First-principles data

| Compound | Symmetry | Theory | Remark | Energy of mixing ΔE_mix (reference states: CsBiN and CsSbN, both in space group C2/m) [meV per atom] |
|---|---|---|---|---|
| Cs2BiSbN2 | Cm | revTPSS | doubtful: it includes the strain energy of another functional's geometry | -2.566 |
| Cs4Bi3SbN4 | Cm | TM | doubtful: it includes the strain energy of another functional's geometry | -0.572 |